Computed values

| Crystal | Space group | Theory | Remark | Energy of mixing ΔE_mix (reference states: Tl₃AsSe₃ and Tl₃AsS₃, both in space group R3m) [meV atom⁻¹] |
|---|---|---|---|---|
| AsS₂SeTl₃ | Cm | DFT-PBE | doubtful: the cell and its end members may not have kept one structure | 0.605 |